Calculations on Cr substituting for Al (CrAl) in wurtzite AlN (P63mc) (charge +2, spin 1/2, about Cs symmetry, nucleus: Al with 4 N at 1.87 to 1.97 Å, 3.16 Å from the atom with the most spin, mean of 2 alike) with r2SCAN on HSE06 geometries yield a quadrupole coupling eQVzz/h of ²⁷Al of 7.59 MHz and a net spin on the atom (in its Voronoi cell) of 0.006 electrons.